Simulation summary

formula; symmetry; case; measured; method; remark; m_e* [m_0]
Be3ZnO4; Amm2; -; -; DFT (PBEsol); -; 0.47
O8SiTiZr2; I-4m2; -; -; DFT (PBEsol); doubtful; 1.59
monoclinic CsHO4S; -; -0.8% strain applied along the [100] axis; -; DFT (PBEsol); -; 0.49
GeN8Si2Sn3; Pm; -; -; r2SCAN meta-GGA; -; 0.26
barium lead titanium oxide (BaPbTi2O6); P4/mmm; cell parameters taken from SrPbTi2O6; -; rSCAN; doubtful; 0.66
magnesium gallium aluminum oxide (Mg3GaAlO6); R3m; -; -; DFT-LDA; -; 0.33
GeO6Si2; C222; -; -; PBE+D2; -; 0.54
Al4As3P; Pmm2; -; -; DFT (PBE); -; 0.37
lead zirconium tin oxide (Pb2ZrSnO6); Fm-3m; -; -; r2SCAN meta-GGA; -; 0.30
indium aluminum nitride (In3AlN4); P3m1; -; -; DFT (PBEsol); doubtful: the gap is so narrow that the bands may be inverted; 0.05
gallium aluminum antimonide (Ga3Al2Sb5); R3m; -; -; PBE+D4; -; 0.03
Al2As7B3Ga2; I-4m2; 10 GPa; -; PBE+D3; doubtful; 0.64
GeO4Te; Cmmm; -; -; LDA (VWN); -; 0.85
lithium aluminum bromide (LiAlBr4); Cmmm; -; -; PBE+D3(BJ); -; 0.33
InAlO3; R3c; +1% biaxial strain in the (10-10) plane, other dimensions held; -; DFT (PBE); -; 0.26
copper indium aluminum oxide (Cu2InAlO4); P-6m2; -; -; PBE+D3; doubtful: the differences between the cells may be largely numerical noise or rounding; 0.60
10H-ZnS; P63mc; -1.5% uniaxial strain along [11-20]; unstrained ZnS (phase not stated): electron mass = 0.28 m_e (at Γ); r2SCAN meta-GGA; -; 0.20
indium gallium aluminum phosphide (In2Ga2AlP5); R3m; 1.5 GPa; -; PBE+D3(BJ); -; 0.11
strontium calcium molybdenum oxide (Sr2CaMoO6); Fm-3m; 3 GPa; -; DFT (PBE); -; 0.86
scandium gallium nitride (ScGaN2); P3m1; -; -; DFT (PBE); -; 0.21
α-SeSn; Pnma; -; -; rev-vdW-DF2; -; 0.15
GeMgN2; P2_1/c; biaxially strained by +2% in the (010) plane, cell otherwise fixed; -; DFT (PBE); -; 0.21
MoS6Se2W3; Cm; +0.8% strain applied along the [001] axis; -; r2SCAN meta-GGA; doubtful; 0.52
tungsten selenide (WSe3); P4/ncc; -1% equibiaxial strain in (001); -; r2SCAN+rVV10; -; 0.32
Cl4N4SnTi3; Cmm2; -; -; DFT-LDA; doubtful; 0.62
AsLiO2; P4mm; -; -; PBE+D3(BJ); -; 0.42
copper aluminum platinum fluoride (CuAlPt2F12); P-1; -; -; DFT (PBEsol); doubtful; 2.93
Ge3O8Si; Cmmm; +0.5% equibiaxial strain in (100); -; AM05; -; 0.25
cadmium zinc chloride (Cd2ZnCl6); C2/m; -; -; DFT-LDA; -; 0.32
Ga4S2SeTe; -; nanosheet, biaxial strain ε_∥ = +2%; -; DFT (PBEsol); -; 0.19
Sc2Ge2S5; P-3m1; -; -; DFT-LDA; -; 0.36
Sc2ZnSiO6; P21/c; +2.25% shear strain between [100] and [010]; -; DFT-LDA; -; 2.10